First-principles data

## orthorhombic NaAlH4 (sodium alanate) [Cmcm]
PBE results
elastic shear modulus: 6.7 GPa
Young's modulus: 16 GPa